Formula  System  Functional  Remark  Quadrupole coupling C_Q of ¹⁷O [MHz]
reduced-density amorphous InGaZnO4 (ρ = 4.75 g cm⁻³)  O atom (bonded to 1 In and 2 Ga at 1.83 to 2.04 Å), defect-free, quenched sample 6  LAK on r2SCAN geometries  such values missed their lab check; a learned potential made the glass  5.15